Calculated properties

Formula, System, Theory, Remark, Result
α-In₂Se₃-type monolayer of Al₂SeTe₂ (Se-Al-Te-Al-Te from the bottom), "polar start, lower cation fourfold and upper cation sixfold coordinated, relaxed", GGA-PBEsol, not checked against measurements; another form is lower than the polar one, a 3.942 angstrom
CuInP₂S₆-type AgBiP₂S₆ monolayer, "relaxed from a polar start, dipole up", LDA, not checked against measurements, "a 6.237 angstrom; vertical distance between the topmost and bottommost atoms 3.36 angstrom; 2D polarization Pz (+z upward, normal to the layers) 1.04 pC/m; out-of-plane electrostatic potential difference Δφ, vacuum above minus below 0.118 V"
bilayer of α-In2Se3-type In2Te3 (fourfold side down) on α-In2Se3-type In2Te3 (fourfold side up) sliding from AcBbA BaAcB to AcBbA CbBaC stacking, "bottom-up stacking notation, uppercase anions", rev-vdW-DF2, not checked against measurements, lattice parameter fixed to that of the isolated monolayer 4.347 angstrom
"bilayer α-In₂Se₃-type In₂S₃ with both fourfold sides at the interface, sliding from AcBbA BcCaB to AcBbA CaAbC stacking", "biaxial strain of -4%, stacking sequence read from the bottom up, capital letters denote anions", optB86b-vdW, "not checked against measurements; a layer's own planes slip at some shifts, so it may keep its form only by symmetry", lattice constant (fixed at the monolayer value under this strain) 3.727 angstrom; change in the electrostatic potential offset (upper vacuum plateau minus lower) 9.3 mV; magnitude of ΔP_2D/2 on switching (out-of-plane dipole per unit area) 0.041 pC/m